Computed values

When CdCu₂S₂SiTe₂ in Fmm2 is calculated with HISS+SOC, the average volume per atom is 23.4 Å^3/atom.